{"compound": "P substituting for Sc at the Σ5 (310)[001] symmetric tilt grain boundary in L1_2-Al3Sc", "system": "Γ = 1/1.06 atoms/nm²", "method": "PBEsol", "remark": "not checked against measurements; the solute relaxes over 1 Å off that site", "segregation energy at the most stable site, relative to a substitutional site in bulk Al3Sc (negative = favorable segregation) [eV]": -1.48}